DFT-r2SCAN gives In2 La2 Mg1 (C2/m) a mean Bader charge (La) of 1.25 e, a mean Bader charge (Mg) of 1.24 e and a mean Bader charge (In) of -1.87 e.
DFT-r2SCAN gives Ac1 B12 Ce1 (P4/mmm) a mean Bader charge (Ce) of 1.73 e, a mean Bader charge (Ac) of 1.91 e and a mean Bader charge (B) of -0.30 e.
DFT-r2SCAN gives La1 Ru2 Y2 (P4/mbm) a mean Bader charge (La) of 0.87 e, a mean Bader charge (Y) of 1.47 e and a mean Bader charge (Ru) of -1.90 e.
r2SCAN+U gives Al2 Am1 O6 Pu1 (I-42m) a mean Bader charge (Al) of 2.60 e, a mean Bader charge (Pu) of 2.14 e, a mean Bader charge (Am) of 2.05 e and a mean Bader charge (O) of -1.56 e.
DFT-r2SCAN predicts that C3 Nb4 Si3 Ti2 (C2/c) has a mean Bader charge (Ti) of 1.50 e, a mean Bader charge (Nb) of 1.36 e, a mean Bader charge (Si) of -0.95 e and a mean Bader charge (C) of -1.87 e.
DFT-r2SCAN predicts that Ga4 La5 Pd1 (P4/mmm) has a mean Bader charge (La) of 1.24 e, a mean Bader charge (Pd) of -1.43 e and a mean Bader charge (Ga) of -1.19 e.
DFT-r2SCAN gives BaTiS3 (Cc) a mean Bader charge (Ba) of 1.56 e, a mean Bader charge (Ti) of 1.82 e and a mean Bader charge (S) of -1.13 e.
DFT-r2SCAN gives Cs2 F6 Rb1 Ru1 (Fm-3m) a mean Bader charge (Cs) of 0.93 e, a mean Bader charge (Rb) of 0.90 e, a mean Bader charge (Ru) of 1.78 e and a mean Bader charge (F) of -0.76 e.
DFT-r2SCAN gives Ag1 F6 Pb1 Tl1 (P4_2nm) a mean Bader charge (Tl) of 1.91 e, a mean Bader charge (Ag) of 0.82 e, a mean Bader charge (Pb) of 1.65 e and a mean Bader charge (F) of -0.73 e.
DFT-r2SCAN predicts that P7 Rh12 Sc2 (P-6) has a mean Bader charge (Sc) of 1.70 e, a mean Bader charge (Rh) of -0.20 e and a mean Bader charge (P) of -0.14 e.
DFT-r2SCAN gives Ce1 F1 O4 V1 (C2/m) a mean Bader charge (Ce) of 2.56 e, a mean Bader charge (V) of 2.29 e, a mean Bader charge (O) of -1.03 e and a mean Bader charge (F) of -0.71 e.
DFT-r2SCAN predicts that SrIn2SnO6 (R3) has a mean Bader charge (Sr) of 1.62 e, a mean Bader charge (In) of 1.94 e, a mean Bader charge (Sn) of 2.51 e and a mean Bader charge (O) of -1.33 e.
r2SCAN+rVV10 predicts that Tl2CuNbS4 (Fddd) has a mean Bader charge (Tl) of 0.66 e, a mean Bader charge (Cu) of 0.47 e, a mean Bader charge (Nb) of 1.83 e and a mean Bader charge (S) of -0.91 e.
r2SCAN+rVV10 gives Ba1 Pd2 Sb2 (I4/mmm) a mean Bader charge (Ba) of 1.29 e, a mean Bader charge (Pd) of -0.52 e and a mean Bader charge (Sb) of -0.12 e.
r2SCAN+rVV10 gives Ga1 S9 Y5 (P-1) a mean Bader charge (Y) of 2.04 e, a mean Bader charge (Ga) of 1.36 e and a mean Bader charge (S) of -1.28 e.
DFT-r2SCAN predicts that In3 Sb3 Ti10 (P-62m) has a mean Bader charge (Ti) of 1.00 e, a mean Bader charge (In) of -1.55 e and a mean Bader charge (Sb) of -1.77 e.
DFT-r2SCAN gives In1 Lu2 (P6_3/mmc) a mean Bader charge (Lu) of 1.08 e and a mean Bader charge (In) of -2.17 e.
r2SCAN+rVV10 gives S3 V1 (P2_1/m) a mean Bader charge (V) of 1.55 e and a mean Bader charge (S) of -0.52 e.
DFT-r2SCAN predicts that Gd2TiMoO8 (I-4) has a mean Bader charge (Gd) of 2.24 e, a mean Bader charge (Ti) of 2.27 e, a mean Bader charge (Mo) of 2.80 e and a mean Bader charge (O) of -1.19 e.
DFT-r2SCAN gives Bi2 In9 Mg1 (P4/mmm) a mean Bader charge (Mg) of 1.38 e, a mean Bader charge (In) of -0.10 e and a mean Bader charge (Bi) of -0.25 e.
DFT-r2SCAN predicts that Ag1 Cl6 Li5 (C2/m) has a mean Bader charge (Li) of 0.92 e, a mean Bader charge (Ag) of 0.61 e and a mean Bader charge (Cl) of -0.87 e.
r2SCAN+rVV10 predicts that As1 Pd1 Rb1 S4 (I4/mcm) has a mean Bader charge (Rb) of 0.84 e, a mean Bader charge (Pd) of 0.40 e, a mean Bader charge (As) of 1.17 e and a mean Bader charge (S) of -0.60 e.
DFT-r2SCAN gives In5 Na1 Pt1 (P4/mmm) a mean Bader charge (Na) of 0.81 e, a mean Bader charge (Pt) of -1.31 e and a mean Bader charge (In) of 0.10 e.
DFT-r2SCAN predicts that Ga1 Ni2 Rh1 (I-4m2) has a mean Bader charge (Ni) of 0.03 e, a mean Bader charge (Rh) of -0.57 e and a mean Bader charge (Ga) of 0.51 e.